{"compound": "bulk LaF3 crystal", "space_group": "P-3c1", "system": "etch reaction LaF3(s) + 3 CH3OH(g) → La(OCH3)3(g) + 3 HF(g)", "method": "HSE06-D3(BJ)//r2SCAN+rVV10", "remark": "only r2SCAN+rVV10 has a lab check's verdict", "energy of the overall reaction per atom removed [eV]": 6.26}
{"compound": "the reaction SiCl2* → SiCl* + Cl* on Ru(0001)", "method": "RPBE//rev-vdW-DF2", "activation barrier relative to the adsorbed reactant [eV]": 0.12, "apparent activation energy relative to the gas-phase reactant [eV]": -2.37}
{"compound": "isolated system of one neutral tellurium atom and one neutral tantalum atom", "system": "lowest electronic state found, relative to the separate atoms", "method": "scalar-relativistic ωB97M-V", "remark": "not checked against measurements; lacks spin-orbit coupling, which matters here", "energy relative to the separated atoms at R = 1.8 Å [eV]": 8.000, "energy relative to the separated atoms at R = 2 Å [eV]": 0.544, "energy relative to the separated atoms at R = 2.2 Å [eV]": -2.482}
{"compound": "CH3CCHC(ads) → CH2CCHC(ads) + H(ads) on the Co(0001) surface", "method": "harmonic transition-state theory on r2SCAN+rVV10//rev-vdW-DF2", "remark": "the same calculation in rev-vdW-DF2 missed its lab check on barriers", "log10 of the forward rate coefficient in s⁻¹ at 200 °C": 7.8, "log10 of the forward rate coefficient in s⁻¹ at 300 °C": 8.6, "log10 of the forward rate coefficient in s⁻¹ at 400 °C": 9.2, "log10 of the backward rate constant in site⁻¹ s⁻¹ at 300 °C and unit coverages": 8.5}
{"compound": "the reaction CH2C(C)O* → CHC(C)O* + H* on Rh(211)", "method": "harmonic transition-state theory on rev-vdW-DF2", "remark": "this method missed its lab check on barriers", "log10 of the forward rate coefficient in s⁻¹ at 200 °C": 6.7, "log10 of the forward rate coefficient in s⁻¹ at 300 °C": 8.0, "log10 of the forward rate coefficient in s⁻¹ at 400 °C": 8.9, "log10 of the backward rate constant in site⁻¹ s⁻¹ at 300 °C and unit coverages": 7.1}
{"compound": "gaseous Ti(OiPr)2", "system": "name: diisopropoxotitanium", "method": "ωB97M-V//ωB97X-D3(BJ)", "spin degeneracy of the electronic ground state": 3}
{"compound": "a-InGaZnO4 cooled at a rate of 270 × 10¹² K/s", "system": "In atom (with a share of the trapped electrons; neighbours O at 2.17, 2.24, 2.26, 2.26 and 2.49 Å; nearest metal In at 2.95 Å; 4.81 Å from the defect) at an O vacancy holding one H (charge -1; as H on metal; the missing O was bonded to 2 In and 1 Ga; nearest metals Ga at 1.6 Å, In at 2.1 Å, In at 2.7 Å, Ga at 3.5 Å and Ga at 3.6 Å)", "method": "r2SCAN ΔSCF", "remark": "not checked against measurements; a learned potential made the glass; it may ionize in a larger cell; metals trap two of the electrons, and in HSE06 such forms are almost never as stable as charge +1; without the cell's charged background, about 0.2 eV higher per unit of positive charge", "In 3d core-level shift (CLS) from the mean In binding energy in the pristine film [eV]": -0.16}
{"compound": "bare (111) face of platinum", "system": "HfCl4 adsorbed on a full inhibitor layer of aniline (bound by aniline → aniline*; 1.8 per nm²), 1.67 nm² cell", "method": "r2SCAN+rVV10", "remark": "not checked against measurements; it binds more strongly between the inhibitors", "adsorption energy of the intact molecule, negative when bound [eV]": -1.30}